rhombohedral bismuth ferrite (space group R3c), Co-for-Fe substitution, substituted fraction x = 1/6; GGA-PBEsol (remark: doubtful); calculated largest E_g near the Fermi energy 0.274 eV
TeSe2 (space group C2); r²SCAN+D3(BJ); mean atomic volume 28.9 Å^3/atom
Si3C2Ge (space group I-4m2), As-for-Ge substitution, substituted fraction x = 1/5; GGA-PBEsol; electronic density of states near the Fermi level (within about 0.4 eV) 0.178 states/eV per atom
Ni5Cu (space group Cm); GGA-PBE; calculated electronic band gap 0.00 eV
GaInPAs (space group R3m), (11-20) face, thickness t = 4.1 Å; MACE-MPA-0 (machine-learned potential); surface formation energy 0.46 J m⁻²
palladium gallium aluminum germanide (PdGa2Al2Ge) (space group R3m), (11-20) face, thickness t = 8.6 Å; LDA; electronic density of states near the Fermi level (within about 0.2 eV) 0.335 states/eV per atom
SbAs7 (space group Pm); GGA-PBE (remark: doubtful); electronic density of states near the Fermi level (within about 0.4 eV) 0.136 states/eV per atom
hafnium zirconium carbide (Hf2ZrC3) (space group P-3m1); GGA-PBE; electronic density of states near the Fermi level (within about 0.2 eV) 0.139 states/eV per atom
GaAl3Te2SeS, two-dimensional structure; PBEsol+D3 (remark: doubtful); IP 5.67 eV
Al4Ga2As3Sb3 (space group Pm); r²SCAN+D3(BJ); mean atomic volume 25.6 Å^3/atom
indium aluminum nitride (InAlN2) (space group Cm); GGA-PBEsol; mean atomic volume 12.8 Å^3/atom
calcium magnesium hydride (CaMgH4) (space group P21/m); GGA-PBE; incompressibility 41 GPa